Computed values

[LAK] Ti₃S₂Se₄ (space group P-3m1, no. 164) (remark: doubtful: it includes the strain energy of another functional's geometry): E_form = -1.3 eV/atom
[DFT (r2SCAN)] Sr2BiSbO6 (space group C2/m): E_form = -2.2 eV/atom
[r2SCAN+D3(BJ)-ATM] Hf₃SnO₈ (space group I-42m, no. 121), +1.2% biaxial strain in the (001) plane: strain energy = 5.473 meV/atom, half-trace of the in-plane stress tensor (compression negative) = 6.444 GPa
[mBJ] Cd4SSe2Te (space group P3m1): theoretical electronic band gap = 1.3 eV
[DFT-PBEsol] TiRh3 (space group Pm-3m), +1.5% uniaxial strain along [001] (remark: without LO-TO splitting): highest Γ-point phonon frequency = 223 cm^-1
[DFT-PBEsol] LaAlSeS (space group Pm, no. 6), -0.8% biaxial strain in the (001) plane: minimum optical phonon frequency ω_min at the Γ point (imaginary modes negative) = 114.9 cm^-1
[RS-DDH] KRb₃SeTe (space group R3m, no. 160): theoretical electronic band gap = 3.6 eV
[WC] Nb₂W₂RuC₅ (space group P3m1, no. 156) (remark: doubtful: it includes the strain energy of another functional's geometry): E_form = -0.1 eV/atom
[DFT-PBEsol] HfZr2TiO8 (space group Pm), at 1.5 GPa: longest center-to-vertex distance in the Hf coordination polyhedron = 2.094 Å, relative volume change = -1.212 %
[DFT (r2SCAN)] Ga₂MoWO₈F₂ (space group P-4m2, no. 115), +0.8% uniaxial strain along [100] (remark: without LO-TO splitting): highest Γ-point phonon frequency = 1020 cm^-1
[WC] Sr₂GaTaO₆ (space group C2/m, no. 12): theoretical smallest direct gap = 4.165 eV
[r2SCAN+rVV10] Ca₂PdNiZn (space group Imm2, no. 44), +3% biaxial strain in the (001) plane, other dimensions held: density of states N(E) averaged over approximately EF ± 0.2 eV = 0.469 states/eV per atom, strain energy = 15.47 meV/atom, half-trace of the in-plane stress tensor (compression negative) = 3.935 GPa
[DFT-PBEsol] TaVW4Mo2 (space group P-4m2): average volume per atom = 15 Å3/atom
[hybrid DFT (HSE06)] AgZnInSe3 (space group Cm): theoretical electronic band gap = 1.0 eV
[BLYP] Ta₅W (space group Cmmm, no. 65): density of states N(E) averaged over approximately EF ± 0.2 eV = 1.150 states/eV per atom
[r2SCAN+SOC] MgZnSn₂As₄ (space group I-4, no. 82): theoretical smallest direct gap = 0.521 eV